Calculated properties

At the rev-vdW-DF2 level, the elementary step H2* → 2 H* on the Al-terminated (110) surface of Al3Ta bearing 15.8 preadsorbed Ta per nm² (supercell area of 1.4 nm²) shows a r‡(H–H), breaking bond of 0.95 angstrom, a transition-state imaginary-mode wavenumber with immobile slab atoms, sign dropped of 303 cm⁻¹, a transition-state net Bader charge of the adsorbate of -0.34 e and a ΔE_ZPE‡ for the forward reaction of -0.06 eV.